At the r2SCAN on HSE06 geometries level, a v_Si-Sn_Ge pair in zincblende Si₀.₅Ge₀.₅ (atomically ordered alloy, nearly Cs-symmetric defect with q = -1 and S = 1/2) (remark: sensitive to the k-mesh) shows a spin population summed over all Ge atoms of 0.57 electrons, a spin population summed over all Si atoms of 0.44 electrons and a spin population summed over all Sn atoms of -0.01 electrons.